[PBEsol ΔSCF on r²SCAN+rVV10 geometries] OH-terminated amorphous HfO2 (6.7 OH nm⁻²), Hf atom (in C6H18HfN3; bonded to 3 N, and to 2 O of the surface) of the adsorbed product of the step O-H* + Hf(NMe2)4 → O-Hf(NMe2)3* + HNMe2, coverage 0.84 per nm² (remark: its lab check passed, but had no case like this; one small patch, and a learned potential made the glass; its calibration, in a metal, may not carry over; the product may have lower forms; less sure for a transition metal in a compound): Hf 4f7/2 BE (vs. E_vac of the adsorbate-free surface, one-point calibration to experiment) = 19.68 eV
[r²SCAN-D4//ωB97X-D3(BJ)] gas-phase dissociative electron attachment e⁻ + MoCpMe(CO) → MoCp(CO) + CH3⁻ (remark: not checked against measurements; a ground state's spin is unsure): 0 K thermochemical threshold energy = 2.51 eV
[HSE06] monoclinic Ge2LaPt2 (space group P2_1/c, no. 14), r2SCAN structure, axes b < c < a: average Fermi velocity = 6.04 ×10⁵ m/s
[GGA-PBEsol] Ta at the coincidence interface of Cu(111) with β-Si3N4(0001), one solute atom per 0.50 nm², matched at 9:1 surface cells, rotated by 0°, Si3N4 strained by -0.3% and -0.3% (remark: not checked against measurements; an idealized interface, with no sites tried inside the Si3N4): minimum segregation energy over all sites, relative to a substitutional site in bulk Cu (negative if bound) = -0.48 eV
[a collision-limit estimate on PBE0-D3(BJ)] gas-phase reaction Mo(MeCp)(CO)2(NO) → Mo(MeCp)(CO)(NO) + CO (remark: not checked against measurements): log10(k∞,max/s⁻¹) at 200 °C = -7.2, log10(k∞,max/s⁻¹) at 300 °C = -2.8, log10(k∞,max/s⁻¹) at 400 °C = 0.3
[r²SCAN+rVV10] short-circuited Ir(111)/wurtzite GaN(0001)/Ir(111) capacitor, 8 cation planes thick, fcc Ir strained to fit the film, abrupt single-domain model, at the interface that the polarization points away from (remark: not checked against measurements): N(film)–Ir(electrode) contacts per unit interface area = 11.4 per nm², minimum N(film)–Ir(electrode) interatomic distance d_min = 2.15 Å, average N–Ir contact length (N in the film, Ir in the electrode) = 2.15 Å, Ga(film)–Ir(electrode) contacts per unit interface area = 19.0 per nm², minimum Ga(film)–Ir(electrode) interatomic distance d_min = 2.71 Å, average Ga–Ir contact length (Ga in the film, Ir in the electrode) = 3.06 Å
[HSE06 on r²SCAN geometries] underdense amorphous InGaZnO4 of density 4.75 g/cm³, Zn atom (bonded to 3 O; 3.62 Å from the defect) at an O vacancy holding one H (charge +1; as H on metal; the missing O was bonded to 3 In; nearest metals In at 2.0 Å, In at 2.2 Å, In at 2.3 Å, Ga at 3.2 Å and Zn at 3.6 Å) (remark: such values missed their lab check; a learned potential made the glass): ⁶⁷Zn quadrupole coupling constant (C_Q) = 51.2 MHz
[HSE06] monoclinic O2Zr, point defect Ti_Zr (remark: this method missed its lab check on levels): ZPL (h⁺ capture at q = -1) = 3.75 eV, Franck–Condon shift for hole capture at charge -1 = 1.02 eV, mean phonon energy E_ph for capture of a hole by the -1 charge state = 72 meV, Huang–Rhys factor (lower bound) for hole capture in the -1 charge state = 14.1, classical activation energy for non-radiative capture of a hole by the defect with charge -1 = 1.83 eV, emission peak energy for radiative hole capture in charge state -1 = 2.73 eV
[LDA] polar orthorhombic (Pca21) HfO2 with Bi on 12.5% of the cation sites and compensating vacancies on 3.12% of the O sites, stress-free, one quasi-random Hf28Bi4O62 cell (remark: not checked against measurements): mean optical dielectric constant = 5.39
[PBEsol ΔSCF on r²SCAN+rVV10 geometries] NiSi(010) (clean surface, Pnma indexing, b = shortest axis), F atom (bonded to Si of the surface) of reacted CF2 (split into CF (on Ni and Si) and F (on Si)), coverage 0.89 per nm² (remark: its lab check passed, but had no case like this; the thin slab distorts; the surface is metastable, as it has a lower form; other products may be lower): F 1s binding energy (referenced to the Fermi level, calibrated to one measured line) = 684.98 eV
[rev-vdW-DF2] OH adsorbed on the Ir(111) surface precovered with 13.6 × 10^14 F atoms/cm², 1.03 nm² cell (remark: this method missed its lab check on clean surfaces): ΔE_f [H2O(g)/H2(g) reference] = -0.22 eV, ΔE_ads relative to the clean surface (positive = weaker adsorption) = -0.42 eV
[RPBE//r²SCAN+rVV10] platinum (111) surface, bare before adsorption, with 15.0 × 10¹⁴ Br atoms/cm² adsorbed, removal of one surface atom as PtBr4(g), 0.80 nm² cell (remark: not checked against measurements; a rebuilt layer, which a real surface needn't reach; an upper bound): energy cost of removal at the easiest site found, with any ligands abstracted from the surface = 0.47 eV